Computed values

1. V<sub>8</sub>Mo<sub>4</sub>Cr(001) surface in C2/m, #12, slab thickness = 9.1 Å: HSE06 hybrid DFT (remark: doubtful: it includes the strain energy of another functional's geometry) surface energy 3.18 J/m²
2. Ga4NPAs2 in I-42m, (100) surface, 8.0 Å film: PET-OMat-S (machine-learned potential) surface energy 1.03 J/m²
3. Ti<sub>2</sub>VMoC<sub>4</sub>(11-20) surface in R3m, #160, slab thickness = 7.5 Å: MACE-MPA-0 (machine-learned potential) surface energy 2.73 J/m²
4. Ba<sub>2</sub>SrSeO<sub>6</sub>(110) surface in Fm-3m, #225, slab thickness = 8.8 Å: r2SCAN meta-GGA surface energy 1.26 J/m²
5. antifluorite potassium polonide(111) surface, slab thickness = 19.1 Å: DFT (PBEsol) surface energy 0.14 J/m²
6. Pb3Sn2SeTe4 in I4/mmm, (110) surface, 6.3 Å film: HSE06 hybrid DFT surface energy 0.10 J/m²
7. Ti<sub>2</sub>V<sub>3</sub>Si<sub>4</sub>(010) surface in P2<sub>1</sub>/c, #14, slab thickness = 12.8 Å: SevenNet-0 (machine-learned potential) surface energy 2.24 J/m²
8. Rh3Ni in Pm-3m, (111) surface, 8.6 Å film: DFT-LDA (remark: doubtful: it includes the strain energy of another functional's geometry) surface energy 2.61 J/m²
9. SrNiCu<sub>2</sub>(11-20) surface in R3m, #160, slab thickness = 4.1 Å: AM05 surface energy 1.43 J/m²
10. CuNiO2 in C2/m, (100) surface, 12.1 Å film: DFT-LDA (remark: doubtful: it includes the strain energy of another functional's geometry) surface energy 0.95 J/m²
11. TaNb<sub>10</sub>(100) surface in C2/m, #12, slab thickness = 16.2 Å: r2SCAN meta-GGA surface energy 2.39 J/m²
12. stannite Cu2CdGeSe4 in I-42m, (100) surface, 14.3 Å film: PET-MAD-S 1.6 (machine-learned potential) surface energy 0.71 J/m²
13. SnSi<sub>8</sub>C(010) surface in Cm, #8, slab thickness = 3.7 Å: PET-MAD-S 1.6 (machine-learned potential) surface energy 1.03 J/m²
14. TiPdZn2 in F-43m, (110) surface, 8.6 Å film: r2SCAN meta-GGA surface energy 1.65 J/m²
15. Rb2HOBr in P21/m, (010) surface, 4.4 Å film: HSE06 hybrid DFT surface energy 0.18 J/m²
16. YbCuAs<sub>2</sub>(100) surface in P4/nmm, #129, slab thickness = 7.8 Å: PET-OMat-S (machine-learned potential) surface energy 1.06 J/m²
17. GaBN<sub>2</sub>(11-20) surface in P3m1, #156, slab thickness = 8.6 Å: HSE06 hybrid DFT surface energy 0.47 J/m²
18. ZnGeO3 in Pnma, (001) surface, 10.0 Å film: HSE06 hybrid DFT surface energy 1.24 J/m²
19. In4AlN2As3 in R3m, (11-20) surface, 3.9 Å film: HSE06 hybrid DFT (remark: doubtful: it includes the strain energy of another functional's geometry) surface energy 0.28 J/m²
20. HfTiGe(001) surface in I4/mmm, #139, slab thickness = 14.7 Å: WC (remark: doubtful: it includes the strain energy of another functional's geometry) surface energy 2.00 J/m²
21. MnO2 in I4/m, (110) surface, 13.7 Å film: r2SCAN meta-GGA (remark: not the ground state) surface energy 0.92 J/m²
22. Sc<sub>2</sub>ZrIn(100) surface in I4/mmm, #139, slab thickness = 13.1 Å: vdW-DF-cx (remark: doubtful: it includes the strain energy of another functional's geometry) surface energy 1.60 J/m²
23. Ca<sub>2</sub>Pd<sub>3</sub>(110) surface in Cmce, #64, slab thickness = 7.0 Å: HSE06 hybrid DFT (remark: doubtful: it includes the strain energy of another functional's geometry) surface energy 1.07 J/m²
24. CePtSi(100) surface in I4<sub>1</sub>md, #109, slab thickness = 10.2 Å: GAM (remark: doubtful: it includes the strain energy of another functional's geometry) surface energy 1.19 J/m²
25. In<sub>2</sub>Sn(001) surface in C2/m, #12, slab thickness = 19.5 Å: BEEF-vdW (remark: doubtful: it includes the strain energy of another functional's geometry) surface energy 0.40 J/m²
26. CoSn4 in Ccce, (110) surface, 5.4 Å film: HSEsol (remark: doubtful: it includes the strain energy of another functional's geometry) surface energy 0.62 J/m²
27. RaAg<sub>2</sub>SiSe<sub>4</sub>(010) surface in I222, #23, slab thickness = 10.9 Å: PET-MAD-S 1.6+D3(BJ) (machine-learned potential) (remark: doubtful) surface energy 0.47 J/m²
28. lanthanum platinum borocarbide(100) surface in I4/mmm, #139, slab thickness = 3.8 Å: HSE06 hybrid DFT (remark: doubtful: it includes the strain energy of another functional's geometry) surface energy 1.71 J/m²
29. Ag<sub>2</sub>SiS<sub>3</sub>(100) surface in Cmc2<sub>1</sub>, #36, slab thickness = 5.7 Å: PET-OMat-S (machine-learned potential) surface energy 0.09 J/m²
30. YSc<sub>2</sub>N<sub>3</sub>(100) surface in Cmcm, #63, slab thickness = 11.4 Å: HSE06 hybrid DFT surface energy 1.61 J/m²
31. Fr2PtH2 in I4/mmm, (100) surface, 4.4 Å film: r2SCAN meta-GGA surface energy 0.30 J/m²
32. BaZnIn<sub>3</sub>(100) surface in I4mm, #107, slab thickness = 9.4 Å: DFT (PBEsol) surface energy 0.75 J/m²